rhombohedral ordered Sr2NBr0.5I0.5 in #166, phosphorus dopant on a nitrogen site (PN), 1-in-8 replacement by HSE (remark: doubtful: it includes the strain energy of another functional's geometry) → substitution energy -0.72 eV
hexagonal Au1 Bi1 La1 in #194, palladium dopant on a gold site (PdAu), 1-in-12 replacement by HSE → substitution energy -0.57 eV
monoclinic ordered Hf0.5Ti0.5S1.5Se0.5 in #8, nitrogen dopant on a sulfur site (NS) (site 6 of 6), 1-in-18 replacement by r2SCAN+D3(BJ) → substitution energy 1.32 eV
chalcopyrite copper gallium ditelluride in #122, lead dopant on a copper site (PbCu), (001)-oriented, in-plane biaxial strain of +2%, 1 of 8 sites doped by GGA-PBEsol (remark: doubtful) → substitution energy 1.47 eV
cubic Cu3 Pt1 in #221, arsenic dopant on a platinum site (AsPt), 1-in-8 replacement by SevenNet-0 (machine-learned potential) → substitution energy 1.00 eV
Ni2 Ta1 Te3, cobalt dopant on a nickel site (CoNi) (9-fold site) in a sheet, 1-in-12 replacement by GGA-PBEsol → substitution energy 0.38 eV
tetragonal C1 Mo1 Ti1 in #109, tungsten dopant on a molybdenum site (WMo), 1-in-10 replacement by GGA-PBEsol → substitution energy 0.09 eV
2H-molybdenum(IV) selenide, sodium dopant on a molybdenum site (NaMo), 1-in-8 replacement by GGA-PBEsol (remark: doubtful: it includes the strain energy of another functional's geometry) → substitution energy 4.44 eV
triclinic C6 Nb2 Ta3 Ti1 in #2, boron dopant on a carbon site (BC) (next to 2 Nb, 3 Ta and 1 Ti), 1-in-12 replacement by PET-OMat-S (machine-learned potential) → substitution energy 0.08 eV
B2 VRu in Pm-3m, Pb substituting for V, 1 in 16 by SevenNet-0 (machine-learned potential) → substitution energy 2.13 eV
monoclinic P1 Pd3 Sr1 in #12, cadmium dopant on a palladium site (CdPd) (12-fold site), 1-in-18 replacement by r²SCAN → substitution energy 0.76 eV
tetragonal rubidium tetracyanoborate in #88, germanium dopant on a boron site (GeB), 1-in-4 replacement by r2SCAN+rVV10 (remark: doubtful: the cell's symmetry or starting geometry may have kept it from a lower structure) → substitution energy 4.55 eV
tetragonal Ag6 O8 S1 Si1 in #141, copper dopant on a silver site (CuAg) (5-fold site), 1-in-12 replacement by HSE (remark: doubtful: it includes the strain energy of another functional's geometry) → substitution energy -0.41 eV
rhombohedral Al3 As6 In4 P1 in #160, titanium dopant on an indium site (TiIn) (site 1 of 4), 1-in-12 replacement by GGA-PBEsol (remark: doubtful: it relaxed to a cell whose proportions differ from the given one's by over 8%) → substitution energy 0.19 eV
monoclinic C8 Si7 W1 in #6, nitrogen dopant on a carbon site (NC) (site 2 of 8), 1-in-16 replacement by r²SCAN → substitution energy -0.34 eV
B2 PdCu, rhenium dopant on a palladium site (RePd), 1-in-16 replacement by MACE-MPA-0 (machine-learned potential) → substitution energy 2.05 eV
L12 PtNi3 in Pm-3m, Au substituting for Ni, 1 in 24 by HSE (remark: doubtful: the cell isn't fully relaxed) → substitution energy -0.40 eV
InAl5Sb6 in Pm, Se substituting for Sb (site 6 of 6), 1 in 12 by PET-OMat-S (machine-learned potential) → substitution energy -0.31 eV
tetragonal Ir1 V7 in #139, titanium dopant on a vanadium site (Ti_V) (site 2 of 3), 1-in-28 replacement by r²SCAN → substitution energy 0.50 eV
hexagonal Cr1 Ru3 in #187, tungsten dopant on a chromium site (WCr), 1-in-9 replacement by MS-PBEl (remark: doubtful: it includes the strain energy of another functional's geometry) → substitution energy -0.33 eV
orthorhombic Pd1 Si1 Zr1 in #62, tantalum dopant on a zirconium site (TaZr), 1-in-8 replacement by GGA-PBEsol → substitution energy 1.24 eV
silicon ditelluride, antimony dopant on a silicon site (SbSi) in a sheet, 1-in-8 replacement by GGA-PBEsol (remark: doubtful) → substitution energy 0.93 eV
trigonal Al1 Cu1 Pt1 in #164, palladium dopant on a platinum site (PdPt), 1-in-12 replacement by GGA-PBEsol → substitution energy 0.18 eV
La3Pt2Zn4 in C2/m, Ni substituting for Pt, 1 in 6 by MACE-MPA-0 (machine-learned potential) → substitution energy 1.65 eV